Simulation summary

surface step RuO3(OH)(ads) → RuO3(ads) + OH(ads) on CsCl-structured RuSi(110) with mixed Ru/Si termination; harmonic transition-state theory on rev-vdW-DF2 (remark: this method missed its lab check on barriers; the surface itself rearranges; only an estimate, as no saddle converged; a reactant or product has no intact minimum); log10(kf/s⁻¹) at 200 °C 6.5; log10(kf/s⁻¹) at 300 °C 7.7; log10(kf/s⁻¹) at 400 °C 8.5
the reaction AlH2I* → AlHI* + H* on Mo(110); harmonic transition-state theory on optB88-vdW//rev-vdW-DF2 (remark: the same calculation in rev-vdW-DF2 missed its lab check on barriers; a bond is so stretched that an adsorbate may be little more than its pieces); log10(kf/s⁻¹) at 200 °C 12.8; log10(kf/s⁻¹) at 300 °C 12.9; log10(kf/s⁻¹) at 400 °C 13.0
reaction Ti(N(CH3)2)3(Cp)* + H* → Ti(N(CH3)2)3* + CpH* on N/Ti-terminated TiN(100); harmonic transition-state theory on optB88-vdW//rev-vdW-DF2 (remark: the same calculation in rev-vdW-DF2 missed its lab check on barriers; the path may rise further; a lower path, on which other bonds change too, may exist; only an estimate, as no saddle converged); log10 of the forward rate constant in s⁻¹ at 200 °C, per site at unit coverages -6.6; log10 of the forward rate constant in s⁻¹ at 300 °C, per site at unit coverages -3.0; log10 of the forward rate constant in s⁻¹ at 400 °C, per site at unit coverages -0.5; log₁₀(k_−1/s⁻¹), reverse step, per site with θ = 1 for each reacting adsorbate, T = 300 °C -11.8
the reaction CHCHCHCHC* → CCHCHCHC* + H* on Al-terminated θ-CuAl2(001); harmonic transition-state theory on optB88-vdW//rev-vdW-DF2 (remark: the same calculation in rev-vdW-DF2 missed its lab check on barriers); log10(kf/s⁻¹) at 200 °C 5.5; log10(kf/s⁻¹) at 300 °C 6.9; log10(kf/s⁻¹) at 400 °C 7.9; log₁₀(k_−1/s⁻¹), reverse step, per site with θ = 1 for each reacting adsorbate, T = 300 °C 6.1
CH3CH2CH2C(a) → CH2CH2CH2C(a) + H(a) on the Ru(0001) facet; harmonic transition-state theory on optB88-vdW//rev-vdW-DF2 (remark: the same calculation in rev-vdW-DF2 missed its lab check on barriers); log10(kf/s⁻¹) at 200 °C 5.0; log10(kf/s⁻¹) at 300 °C 6.2; log10(kf/s⁻¹) at 400 °C 7.0; log₁₀(k_−1/s⁻¹), reverse step, per site with θ = 1 for each reacting adsorbate, T = 300 °C 5.1
reaction Mo(CO)* → Mo* + CO* on Si-terminated hexagonal MoSi2(10-11); harmonic transition-state theory on rev-vdW-DF2 (remark: this method missed its lab check on barriers; an earlier saddle may be higher); log10(kf/s⁻¹) at 200 °C -1.2; log10(kf/s⁻¹) at 300 °C 1.2; log10(kf/s⁻¹) at 400 °C 2.9; log₁₀(k_−1/s⁻¹), reverse step, per site with θ = 1 for each reacting adsorbate, T = 300 °C 3.4
reaction Pt(MeCp)* → Pt(cyclo[C(CH2)CHCHCHCH])* + H* on Si-terminated PtSi(011) (axes b < a < c); harmonic transition-state theory on RPBE//rev-vdW-DF2; log10(kf/s⁻¹) at 200 °C 6.9; log10(kf/s⁻¹) at 300 °C 7.9; log10(kf/s⁻¹) at 400 °C 8.5; log₁₀(k_−1/s⁻¹), reverse step, per site with θ = 1 for each reacting adsorbate, T = 300 °C 1.1
the reaction CH2CO* → CH2C* + O* on W(110); harmonic transition-state theory on optB88-vdW//rev-vdW-DF2 (remark: the same calculation in rev-vdW-DF2 missed its lab check on barriers); log10(kf/s⁻¹) at 200 °C 10.4; log10(kf/s⁻¹) at 300 °C 11.0; log10(kf/s⁻¹) at 400 °C 11.4; log₁₀(k_−1/s⁻¹), reverse step, per site with θ = 1 for each reacting adsorbate, T = 300 °C -3.6; log₁₀ of the surface reaction probability per collision from the gas phase at 300 °C 0.0
reaction iPr-dad* → CH3CH(CH3)NCHCH* + CH3CH(CH3)N* on Si-terminated NiSi2(111), iPr-dad: 1,4-diisopropyl-1,4-diazabutadiene; harmonic transition-state theory on rev-vdW-DF2 (remark: this method missed its lab check on barriers); log10(kf/s⁻¹) at 200 °C -2.2; log10(kf/s⁻¹) at 300 °C 0.4; log10(kf/s⁻¹) at 400 °C 2.2; log₁₀(k_−1/s⁻¹), reverse step, per site with θ = 1 for each reacting adsorbate, T = 300 °C 3.5; log₁₀ of the surface reaction probability per collision from the gas phase at 300 °C 0.0
splitting of chemisorbed CH4 into adsorbed CH3 and a hydrogen adatom on Si-terminated WSi2(112) with the tetragonal structure; harmonic transition-state theory on rev-vdW-DF2 (remark: this method missed its lab check on barriers); log10(kf/s⁻¹) at 200 °C -3.5; log10(kf/s⁻¹) at 300 °C -1.2; log10(kf/s⁻¹) at 400 °C 0.5; log₁₀(k_−1/s⁻¹), reverse step, per site with θ = 1 for each reacting adsorbate, T = 300 °C -6.5; log₁₀ of the surface reaction probability per collision from the gas phase at 300 °C -12.4
the reaction C2H5* → CH3CH* + H* on Co/Si-terminated CoSi2(110); harmonic transition-state theory on r2SCAN+rVV10//rev-vdW-DF2 (remark: the same calculation in rev-vdW-DF2 missed its lab check on barriers); log10(kf/s⁻¹) at 200 °C 9.6; log10(kf/s⁻¹) at 300 °C 10.1; log10(kf/s⁻¹) at 400 °C 10.5; log₁₀(k_−1/s⁻¹), reverse step, per site with θ = 1 for each reacting adsorbate, T = 300 °C 7.7
NH3* + I* -> NH2* + HI* on Al/Co-terminated CoAl (110); harmonic transition-state theory on r2SCAN+rVV10//rev-vdW-DF2 (remark: the same calculation in rev-vdW-DF2 missed its lab check on barriers; the slab's lower magnetic state isn't used); log10 of the forward rate constant in s⁻¹ at 200 °C, per site at unit coverages -8.8; log10 of the forward rate constant in s⁻¹ at 300 °C, per site at unit coverages -5.1; log10 of the forward rate constant in s⁻¹ at 400 °C, per site at unit coverages -2.6; log₁₀(k_−1/s⁻¹), reverse step, per site with θ = 1 for each reacting adsorbate, T = 300 °C 11.5
the reaction Rh(MeCp)* + O* → Rh* + cyclo[C(CH3)(O)CHCHCHCH]* on Rh(111); harmonic transition-state theory on rev-vdW-DF2 (remark: this method missed its lab check on barriers; the saddle is only one stage's, and another may be higher; a much lower path may exist; DFT didn't follow the whole path); log10 of the forward rate constant in s⁻¹ at 200 °C, per site at unit coverages -8.5; log10 of the forward rate constant in s⁻¹ at 300 °C, per site at unit coverages -4.8; log10 of the forward rate constant in s⁻¹ at 400 °C, per site at unit coverages -2.3; log₁₀(k_−1/s⁻¹), reverse step, per site with θ = 1 for each reacting adsorbate, T = 300 °C 6.0
reaction TaH(Cp)* → TaH* + (Cp)* on Si-terminated TaSi2(10-12); harmonic transition-state theory on rev-vdW-DF2 (remark: this method missed its lab check on barriers); log10(kf/s⁻¹) at 200 °C -17.0; log10(kf/s⁻¹) at 300 °C -11.7; log10(kf/s⁻¹) at 400 °C -8.0
Al(CH3)Cl2(a) → Al(CH3)Cl(a) + Cl(a) on the Ni(111) facet; harmonic transition-state theory on RPBE//rev-vdW-DF2 (remark: a bond is so stretched that an adsorbate may be little more than its pieces); log10(kf/s⁻¹) at 200 °C 12.4; log10(kf/s⁻¹) at 300 °C 12.4; log10(kf/s⁻¹) at 400 °C 12.4
reaction tmm* → CH2C(CH)CH2* + H* on N-terminated ε-TaN(10-11), tmm: trimethylenemethane; harmonic transition-state theory on optB88-vdW//rev-vdW-DF2 (remark: the same calculation in rev-vdW-DF2 missed its lab check on barriers); log10(kf/s⁻¹) at 200 °C 4.0; log10(kf/s⁻¹) at 300 °C 5.5; log10(kf/s⁻¹) at 400 °C 6.6; log₁₀(k_−1/s⁻¹), reverse step, per site with θ = 1 for each reacting adsorbate, T = 300 °C 2.4
splitting of surface-bound CHNH into surface-bound HCN and one hydrogen adatom on the nickel/silicon-terminated (010) face of NiSi (b the shortest axis, c the longest); harmonic transition-state theory on rev-vdW-DF2 (remark: this method missed its lab check on barriers); log10(kf/s⁻¹) at 200 °C 1.7; log10(kf/s⁻¹) at 300 °C 3.7; log10(kf/s⁻¹) at 400 °C 5.1; log₁₀(k_−1/s⁻¹), reverse step, per site with θ = 1 for each reacting adsorbate, T = 300 °C 5.0
CH3N(CH2)CH2O(a) → CH3N(CH2)CH2(a) + O(a) on the Cu(111) facet; harmonic transition-state theory on r2SCAN+rVV10//rev-vdW-DF2 (remark: the same calculation in rev-vdW-DF2 missed its lab check on barriers; no saddle was found on the path); log10(kf/s⁻¹) at 200 °C 7.3; log10(kf/s⁻¹) at 300 °C 8.6; log10(kf/s⁻¹) at 400 °C 9.5; log₁₀(k_−1/s⁻¹), reverse step, per site with θ = 1 for each reacting adsorbate, T = 300 °C 12.2
decomposition of the SiN adsorbate to N and Si adatoms on mixed Al/Sc-terminated Al3Sc(111); harmonic transition-state theory on rev-vdW-DF2 (remark: this method missed its lab check on barriers); log10(kf/s⁻¹) at 200 °C 3.6; log10(kf/s⁻¹) at 300 °C 5.2; log10(kf/s⁻¹) at 400 °C 6.3; log₁₀(k_−1/s⁻¹), reverse step, per site with θ = 1 for each reacting adsorbate, T = 300 °C 4.0
Mo(NH2)F6* dissociation to Mo(NH)F6* and H* on the Mo/N termination of β-Mo2N(001); harmonic transition-state theory on optB88-vdW//rev-vdW-DF2 (remark: the same calculation in rev-vdW-DF2 missed its lab check on barriers); log10(kf/s⁻¹) at 200 °C 1.4; log10(kf/s⁻¹) at 300 °C 3.5; log10(kf/s⁻¹) at 400 °C 4.9; log₁₀(k_−1/s⁻¹), reverse step, per site with θ = 1 for each reacting adsorbate, T = 300 °C 4.7
the reaction SiH3Cl* → SiH3* + Cl* on Si-terminated IrSi(011) (axes b < a < c); harmonic transition-state theory on r2SCAN+rVV10//rev-vdW-DF2 (remark: the same calculation in rev-vdW-DF2 missed its lab check on barriers; no saddle, as the path falls straight to the products; further bonds break past the saddle); log10(kf/s⁻¹) at 200 °C 12.1; log10(kf/s⁻¹) at 300 °C 12.0; log10(kf/s⁻¹) at 400 °C 12.0; log₁₀(k_−1/s⁻¹), reverse step, per site with θ = 1 for each reacting adsorbate, T = 300 °C -3.8; log₁₀ of the surface reaction probability per collision from the gas phase at 300 °C -0.1
the reaction Ir(CO)3* → Ir(CO)2* + CO* on Ir(211); harmonic transition-state theory on rev-vdW-DF2 (remark: this method missed its lab check on barriers); log10(kf/s⁻¹) at 200 °C 12.1; log10(kf/s⁻¹) at 300 °C 12.3; log10(kf/s⁻¹) at 400 °C 12.4; log₁₀(k_−1/s⁻¹), reverse step, per site with θ = 1 for each reacting adsorbate, T = 300 °C 5.9
reaction Rh(CH2CCH2)* → Rh* + CH2CCH2* on Si-terminated MnP-type RhSi(011) (axes b < a < c); harmonic transition-state theory on rev-vdW-DF2 (remark: this method missed its lab check on barriers; a much lower path may exist); log10(kf/s⁻¹) at 200 °C 0.6; log10(kf/s⁻¹) at 300 °C 2.9; log10(kf/s⁻¹) at 400 °C 4.5; log₁₀(k_−1/s⁻¹), reverse step, per site with θ = 1 for each reacting adsorbate, T = 300 °C 7.4
the reaction NH2CH2CH2NH2* → NH2CH2CH2NH* + H* on Al/Ni-terminated NiAl(110); harmonic transition-state theory on r2SCAN+rVV10//rev-vdW-DF2 (remark: the same calculation in rev-vdW-DF2 missed its lab check on barriers); log10(kf/s⁻¹) at 200 °C 5.4; log10(kf/s⁻¹) at 300 °C 6.7; log10(kf/s⁻¹) at 400 °C 7.6; log₁₀(k_−1/s⁻¹), reverse step, per site with θ = 1 for each reacting adsorbate, T = 300 °C 4.2; log₁₀ of the surface reaction probability per collision from the gas phase at 300 °C 0.0